Computed values

CHGNet 0.3.0+D3(BJ) (machine-learned potential) predicts that Sr₂CoZnO₂Se₂ in P3m1 (-1% axial strain in the [11-20] direction) (remark: not the ground state) has an energy relative to the unstrained cell of 0.249 meV/atom and a uniaxial stress, positive in tension of -0.404 GPa.
BEEF-vdW gives wurtzite cadmium selenide in P6₃mc (+1% (10-10) biaxial strain, out-of-plane dimension fixed) an energy relative to the unstrained cell of 1.211 meV/atom and a mean in-plane stress, positive in tension of 0.891 GPa.